Calculated properties

With r²SCAN, we obtain for Sc₄MgGa₃ [R3̄m, #166] (remark: metallic, and in good metals electrons carry most of the heat) a bulk over shear modulus of 1.83, a longitudinal sound speed of 5.44 km/s, a transverse sound speed of 3.06 km/s, a mean sound speed of 3.40 km/s, a Debye temperature of 377 K and a minimum lattice thermal conductivity of 0.89 W/(m K).
Calculations on EuMgPb [Pnma] with r²SCAN (remark: metallic, and in good metals electrons carry most of the heat) yield a bulk over shear modulus of 1.43, a longitudinal sound speed of 3.18 km/s, a transverse sound speed of 1.92 km/s, a mean sound speed of 2.12 km/s, a Debye temperature of 205 K and a minimum lattice thermal conductivity of 0.41 W/(m K).